Calculated properties

| formula | case | method | remark | result |
|---|---|---|---|---|
| clean (0001) facet of α-phase Al2O3 | ordered monolayer of the amine C10H6F17N (R-NH2 → RNH2*, R = 1H,1H,2H,2H-perfluorodecyl) | BEEF-vdW on rev-vdW-DF2 geometries | this kind of calculation missed its lab check | surface coverage that minimizes the energy per molecule (out of 2.04, 2.56 and 3.41) 2.04 molecules/nm² |
| initially bare Ir(111), after adsorbing 23.6 H per nm² | 0.76 nm² cell | r²SCAN+rVV10 | - | mean net atomic charge (Bader) of added H with 1 Ir neighbours -0.05 e; mean H-Ir bond length for added hydrogen bonded to 1 Ir 1.580 angstrom |